When H4FeO2Br2 (space group C2/m) is calculated with r2SCAN (remark: doubtful), the calculated largest gap near EF is 1.010 eV and the calculated HOMO-LUMO energy gap ΔEHL is 0.739 eV.

When D022 niobium trialuminide (100) (space group I4/mmm, No. 139) (5.7 Å thin film) is calculated with HSE06 (remark: doubtful: it includes the strain energy of another functional's geometry), the surface energy per unit area is 2.21 J/m^2.

When a neutral Zn vacancy defect (Vac(Zn)) (site 1 of 2) in Zn₂Ir₄TiHf (space group P4/mmm, No. 123) (relative to the pure elements, supercell of 32 atoms) is calculated with HSE06 (remark: doubtful: it includes the strain energy of another functional's geometry), the E_f is 2.70 eV.

When CoRh₄ (space group I4/m, No. 87) is calculated with SevenNet-0 (machine-learned potential), the softest optical mode frequency at q = 0 (negative if unstable) is 123.7 1/cm.

When AlGaSrSe₄ (100) (space group P4/nbm, No. 125) (3.8 Å thin film) is calculated with LDA, the CBM depth below vacuum is 3.67 eV.

When substitutional As on the Si site (As(Si)) (5-fold site) in Al₄Ba₂Si₃Ge (space group C222, No. 21) (1 out of 9) is calculated with SevenNet-0 (machine-learned potential) (remark: doubtful: it relaxed to a cell whose proportions differ from the given one's by over 8%), the substitution energy E_sub is -0.45 eV.

When Fe₄Mn₃ (110) (space group C2/m, No. 12) (7.6 Å thin film) is calculated with HSE06 (remark: doubtful: the result may owe much to the strain of another method's geometry), the net magnetic moment μ is 2.93 μB per atom.

When substitutional In on the Ga site (In(Ga)) (site 2 of 2) in 3R-gallium(II) selenide (1 out of 14) is calculated with r2SCAN+rVV10+SOC (remark: doubtful: it includes the strain energy of another functional's geometry), the substitution energy E_sub is 0.15 eV.

We ran r2SCAN on Ni₆Fe (100) (space group I4/mmm, No. 139) (4.9 Å thin film) (remark: doubtful: the cells may differ in a second way, such as a distortion that only some of them made, so their differences needn't come from the stated change) and found that its average nearest-neighbour interatomic distance is 2.389 Å, its film thickness (nucleus to nucleus) is 3.774 Å and its shortest interatomic distance d_min is 2.380 Å.

We ran r2SCAN on a neutral Sn-on-Ge antisite defect (Sn(Ge)) (site 8 of 9) in Sn₇Ge₉ (space group P1, No. 1) (Sn-rich environment, 32 atoms per supercell) and found that its E_f is -0.01 eV.

When Pb₄Se₃Te (100) (space group Imm2, No. 44) (9.3 Å thin film) is calculated with PBEsol, the E_vac − E_VBM is 4.38 eV.

We ran r2SCAN on NiCo₄Ru (space group Amm2, No. 38) and found that its density of electronic states g(E) within roughly 0.2 eV on either side of the Fermi level is 0.860 states/eV per atom, its spin polarisation in the vicinity of the Fermi level is -43.68 % and its max. atomic spin moment ms is 1.991 μ_B.